DFT results

Calculations on RbHClF [R3m] with G₀W₀@r2SCAN yield a minimum over k of Ec(k) − Ev(k) in r2SCAN-based G0W0 of 8.84 eV and an offset of the smallest direct gap above the band gap in G0W0 starting from r2SCAN of 0.04 eV.
Calculations on rhombohedral RbNb(PO4)2 [#148] with G₀W₀@r2SCAN yield a minimum over k of Ec(k) − Ev(k) in r2SCAN-based G0W0 of 5.86 eV and an offset of the smallest direct gap above the band gap in G0W0 starting from r2SCAN of 0.15 eV.
With G₀W₀@r2SCAN, we obtain for RbZnSb3O6 [P3] a minimum over k of Ec(k) − Ev(k) in r2SCAN-based G0W0 of 3.69 eV and an offset of the smallest direct gap above the band gap in G0W0 starting from r2SCAN of 0.06 eV.
Calculations on cubic Ba2ZnTeO6 [#225] with G₀W₀@r2SCAN yield a minimum over k of Ec(k) − Ev(k) in r2SCAN-based G0W0 of 3.12 eV and an offset of the smallest direct gap above the band gap in G0W0 starting from r2SCAN of 0.00 eV.